Simulation summary

At the ωB97M-V//ωB97X-D3(BJ) level, the gas-phase dissociative electron attachment e⁻ + Si(OH)2(OEt) → Si(OH)2 + OEt⁻ (remark: not checked against measurements) shows a thermochemical threshold energy at 0 K of 1.06 eV.
According to ωB97M-V//ωB97X-D3(BJ), the gas-phase ion-pair formation e⁻ + ReO2Me → ReO2⁻ + CH3⁺ + e⁻ (remark: not checked against measurements) has a thermochemical threshold energy at 0 K of 10.60 eV.